Simulation summary

BeGaBO4 (I-4); HSE06; formation energy -2.4 eV atom⁻¹